1. H1 I2 La1 (R3m, No. 160): r2SCAN+D3(BJ) theoretical minimum direct energy gap 3.443 eV
2. As4 Hg2 Si1 Sn1 (Ama2, No. 40): PET-OMAD-S (machine-learned potential) atomic volume 26.4 Å3/atom
3. In1 Li1 O2 (P6$_{3}$/mmc, No. 194): DFT-LDA atomic volume 13.1 Å3/atom
4. Al2 B1 Cu4 In1 S8 (C2, No. 5), biaxially strained by -0.5% in the (001) plane: PET-OMAD-S (machine-learned potential) elastic strain energy 0.425 meV/atom, direction-averaged in-plane stress σ$_{ip}$ (positive for tension) -0.766 GPa
5. BaWP3 (C2/m): PET-OMat-S (machine-learned potential) (remark: without LO-TO splitting) highest Γ-point phonon frequency 396 cm-1
6. C$_{6}$H$_{8}$N$_{2}$O$_{3}$ (C2/c, No. 15), at a pressure of 3 GPa: rev-vdW-DF2 theoretical minimum direct energy gap 3.058 eV
7. Ni2CuIn2 (P-3m1), -1.5% biaxial strain in the (0001) plane: r2SCAN meta-GGA theoretical energy gap 0.00 eV
8. Cl3 Hf1 K1 (P6$_{3}$/mmc, No. 194): PET-OMat-S (machine-learned potential) (remark: without LO-TO splitting) highest Γ-point phonon frequency 268 cm-1
9. YScSe2O6F2 (Pm): r2SCAN meta-GGA electron band mass 2.25 m₀
10. Ag7 Au1 (C2/m, No. 12): DFT (PBEsol) DOS near E$_{F}$ (about ±0.2 eV) 0.244 states/eV per atom, G$_{H}$ 36.24 GPa, isotropic Young's modulus in the Voigt–Reuss–Hill (VRH) scheme 99.20 GPa, ν (Hill average) 0.369, polycrystalline longitudinal elastic wave velocity v$_{l}$ 3.837 km/s, S-wave velocity of the polycrystalline material 1.749 km/s
11. O6 Sr1 W2 (P$\bar{3}$1m, No. 162): DFT (PBEsol) atomic volume 14.2 Å3/atom
12. Nb5Ga2C3 (R-3m): PET-OMat-S (machine-learned potential) elastic stiffness coefficient c$_{44}$ 130.3 GPa, ν (Hill average) 0.264, polycrystalline longitudinal elastic wave velocity v$_{l}$ 6.576 km/s, S-wave velocity of the polycrystalline material 3.724 km/s, Θ$_{D}$ (elastic) 510.1 K